First-principles data

a-SiO$_{2}$ surface at a coverage of 4.1 Si-CH$_{3}$ nm⁻², etch step (*O)2Si(CH3)2 + HF(g) + HF(g) → (*O)2SiF(CH3) + CH4(g) + HF(g) (HF replacing CH3, with a second HF as the proton's relay), Si site with initial bond lengths Si-O 1.64, 1.65 Å and Si-C 1.84, 1.85 Å, breaking the 1.85 Å bond, 1.45 nm² cell; HSE06-D3(BJ)//r²SCAN+rVV10 with a CCSD(T) cluster correction (remark: not checked against measurements; may include the release of crowding strain; one patch of a glass that a learned potential made; one site of one small amorphous model); reaction energy ΔE$_{r}$ (free reactants → free products): -1.62 eV; reaction energy from separated reactants to adsorbed products: -2.11 eV
InCl$_{3}$ adsorbed on the bare a-InGaZnO$_{4}$ surface (a = amorphous), 0.86 intact molecules per nm²; r²SCAN+rVV10 (remark: one small patch, and a learned potential made the glass); shortest Cl_ads–In_surf bond distance: 2.63 Å; shortest Cl_ads–Zn_surf bond distance: 2.28 Å; shortest In_ads–O_surf bond distance: 2.11 Å; largest change in In-Cl bond length on adsorption: 0.266 Å
polar orthorhombic hafnium oxide (space group Pca2$_{1}$, No. 29), Ru$_{\mathrm{i}}$ defect; DFT-HSE06 (remark: a lower state may be missing; this method missed its lab check); lowest thermodynamically stable charge state: -2 e
reaction Mo((CH3)3CN)2Cl2* + Al(CH3)3* → Mo((CH3)3CN)2Cl* + Al(CH3)3Cl* on Mo(110); RPBE//rev-vdW-DF2 (remark: this method puts whole depositions too far uphill; a pose with a barely broken bond is lower); energy of reaction with all species adsorbed separately: 0.58 eV